Compound & Case & Theory & Remark & Result \\
\hline
SiClF$_2$* → SiClF* + F* on the Si-terminated (10$\bar{1}$1) surface of hexagonal MoSi$_2$ & - & harmonic transition-state theory on optB88-vdW//rev-vdW-DF2 & the same calculation in rev-vdW-DF2 missed its lab check on barriers & log₁₀ of the forward rate constant k$_f$ (s⁻¹) at 200 °C 11.6; log₁₀ of the forward rate constant k$_f$ (s⁻¹) at 300 °C 11.7; log₁₀ of the forward rate constant k$_f$ (s⁻¹) at 400 °C 11.8; lg(k$_{rev}$/s⁻¹) at 300 °C, site-normalised, unit coverages 10.3 \\
reaction Rh(acac)(CO)2* + H* → Rh(CO)2* + Hacac* on Rh(111) & Hacac: acetylacetone (enol), acac: acetylacetonate & harmonic transition-state theory on rev-vdW-DF2 & this method missed its lab check on barriers; the saddle is only one stage's, and another may be higher; DFT didn't follow the whole path & base-10 logarithm of the per-site forward rate constant in s⁻¹ at 200 °C and unit coverages -1.5; base-10 logarithm of the per-site forward rate constant in s⁻¹ at 300 °C and unit coverages 1.2; base-10 logarithm of the per-site forward rate constant in s⁻¹ at 400 °C and unit coverages 3.0; lg(k$_{rev}$/s⁻¹) at 300 °C, site-normalised, unit coverages 5.8 \\
reaction Mo((CH3)3CN)2Cl2* + O* → Mo(CH3C(CH2)(CH3)N)((CH3)3CN)Cl2* + OH* on Mo(110) & - & harmonic transition-state theory on rev-vdW-DF2 & this method missed its lab check on barriers & base-10 logarithm of the per-site forward rate constant in s⁻¹ at 200 °C and unit coverages -0.5; base-10 logarithm of the per-site forward rate constant in s⁻¹ at 300 °C and unit coverages 1.7; base-10 logarithm of the per-site forward rate constant in s⁻¹ at 400 °C and unit coverages 3.2; lg(k$_{rev}$/s⁻¹) at 300 °C, site-normalised, unit coverages 5.3 \\
reaction of adsorbed SiH$_4$ with adsorbed Cl to form adsorbed SiH$_3$ and adsorbed HCl on the Si-terminated (110) facet of Mo$_3$Si & - & harmonic transition-state theory on RPBE//rev-vdW-DF2 & - & base-10 logarithm of the per-site forward rate constant in s⁻¹ at 200 °C and unit coverages -0.3; base-10 logarithm of the per-site forward rate constant in s⁻¹ at 300 °C and unit coverages 2.1; base-10 logarithm of the per-site forward rate constant in s⁻¹ at 400 °C and unit coverages 3.9; lg(k$_{rev}$/s⁻¹) at 300 °C, site-normalised, unit coverages 8.7 \\
CH$_3$C(CH$_2$)O(a) → CH$_3$C(CH)O(a) + H(a) on TiN(100)-N/Ti & - & harmonic transition-state theory on rev-vdW-DF2 & this method missed its lab check on barriers & log₁₀ of the forward rate constant k$_f$ (s⁻¹) at 200 °C -0.4; log₁₀ of the forward rate constant k$_f$ (s⁻¹) at 300 °C 1.9; log₁₀ of the forward rate constant k$_f$ (s⁻¹) at 400 °C 3.4; lg(k$_{rev}$/s⁻¹) at 300 °C, site-normalised, unit coverages 10.1 \\
the reaction Ta(NH3)F4* → Ta(NH2)(HF)F3* on N-terminated ε-TaN(10-11) & - & harmonic transition-state theory on RPBE//rev-vdW-DF2 & only an estimate, as no saddle converged & log₁₀ of the forward rate constant k$_f$ (s⁻¹) at 200 °C -8.1; log₁₀ of the forward rate constant k$_f$ (s⁻¹) at 300 °C -4.2; log₁₀ of the forward rate constant k$_f$ (s⁻¹) at 400 °C -1.5; lg(k$_{rev}$/s⁻¹) at 300 °C 3.4 \\
H scission step SiH$_3$OC(CF$_3$)(CHC(CF$_3$)(O))* → SiH$_2$OC(CF$_3$)(CHC(CF$_3$)(O))* + H* on the (211) facet of Ir & - & harmonic transition-state theory on optB88-vdW//rev-vdW-DF2 & the same calculation in rev-vdW-DF2 missed its lab check on barriers; it probably has a faster way to split; the saddle is mainly another motion than the bond's breaking & log₁₀ of the forward rate constant k$_f$ (s⁻¹) at 200 °C 12.0; log₁₀ of the forward rate constant k$_f$ (s⁻¹) at 300 °C 12.1; log₁₀ of the forward rate constant k$_f$ (s⁻¹) at 400 °C 12.1; log₁₀ of the surface reaction probability per collision from the gas phase at 300 °C 0.0 \\
elementary step SiH$_3$Cl* → SiH$_3$* + Cl* on the Si termination of C54-TiSi$_2$(111) at 8.8 nm⁻² Si precoverage & A = 1.36 nm² & harmonic transition-state theory on RPBE//rev-vdW-DF2 & the reactant is unbound in this method, so this means little & log₁₀ of the forward rate constant k$_f$ (s⁻¹) at 200 °C 2.9; log₁₀ of the forward rate constant k$_f$ (s⁻¹) at 300 °C 4.3; log₁₀ of the forward rate constant k$_f$ (s⁻¹) at 400 °C 5.4 \\
reaction Ru(dmbd)(CO)3* → Ru(dmbd)(CO)2* + CO* on Ru(0001) precovered with 0.6 dmbd per nm² & 1.59 nm² cell, dmbd: 2,3-dimethylbutadiene & harmonic transition-state theory on r2SCAN+rVV10//rev-vdW-DF2 & the same calculation in rev-vdW-DF2 missed its lab check on clean surfaces' barriers; a ligand is bound by another atom than usual; may be too fast, as any rise to the separated fragments isn't counted & log₁₀ of the forward rate constant k$_f$ (s⁻¹) at 200 °C 10.9; log₁₀ of the forward rate constant k$_f$ (s⁻¹) at 300 °C 11.2; log₁₀ of the forward rate constant k$_f$ (s⁻¹) at 400 °C 11.4 \\
surface reaction cyclo[CCCHCHCH]* → CCHCHCHC* on a TaSi$_2$(10$\bar{1}$2) surface terminated by Si & - & harmonic transition-state theory on optB88-vdW//rev-vdW-DF2 & the same calculation in rev-vdW-DF2 missed its lab check on barriers; the surface itself rearranges & log₁₀ of the forward rate constant k$_f$ (s⁻¹) at 200 °C 3.1; log₁₀ of the forward rate constant k$_f$ (s⁻¹) at 300 °C 5.1; log₁₀ of the forward rate constant k$_f$ (s⁻¹) at 400 °C 6.5 \\
SiH(a) → H(a) + Si(a) dissociation step on the Si-terminated (112) facet of tetragonal WSi$_2$ & - & harmonic transition-state theory on rev-vdW-DF2 & this method missed its lab check on barriers & log₁₀ of the forward rate constant k$_f$ (s⁻¹) at 200 °C 10.1; log₁₀ of the forward rate constant k$_f$ (s⁻¹) at 300 °C 10.7; log₁₀ of the forward rate constant k$_f$ (s⁻¹) at 400 °C 11.0; lg(k$_{rev}$/s⁻¹) at 300 °C, site-normalised, unit coverages 6.6 \\
dissociation of adsorbed Mo(OH)Cl into adsorbed Mo(OH) and Cl on Mo/N-terminated β-Mo$_2$N(001) & - & harmonic transition-state theory on RPBE//rev-vdW-DF2 & - & log₁₀ of the forward rate constant k$_f$ (s⁻¹) at 200 °C 7.7; log₁₀ of the forward rate constant k$_f$ (s⁻¹) at 300 °C 8.8; log₁₀ of the forward rate constant k$_f$ (s⁻¹) at 400 °C 9.6; lg(k$_{rev}$/s⁻¹) at 300 °C, site-normalised, unit coverages 9.8 \\